Crystal  Space group  Functional  ΔE(VB1–VB2) [eV]
monoclinic TlGeBrF$_{2}$  P2$_{1}$/m  r2SCAN+rVV10  0.31